{"compound": "triclinic C14H30O22S2Zn", "space_group": "P-1, triclinic", "method": "r2SCAN+rVV10", "formation energy [eV per atom]": -0.8}